Calculated properties

compound	symmetry	case	theory	remark	result
RaAg₂SnS₄(010) slab	No. 23	slab thickness = 7.2 Å	HSE12s	doubtful: it includes the strain energy of another functional's geometry	surface energy 0.22 J/m²
LaZnHfAs₃	No. 11	neutral Zn self-interstitial (Znᵢ), supercell size: 24 atoms, reference: pure elements	PET-OMAD-S (machine-learned potential)	-	formation energy 0.40 eV
V₄ZnAlC₂	No. 38	-	HSE06 hybrid DFT	-	calculated band gap 0.00 eV
Nb₄Ru₅Ni	No. 12	-	GGA-PBEsol	-	formation energy -0.21 eV per atom